First-principles data

According to HSE06, CuAlTiSe4 in I-4 has a D_calc of 4.417 g cm⁻³, an average nearest-neighbor distance of 2.403 Å, an a of 5.613 Å, a lattice constant c of 10.84 Å and a mean bond length between the Cu site and its 4 nearest neighbours of 2.454 Å.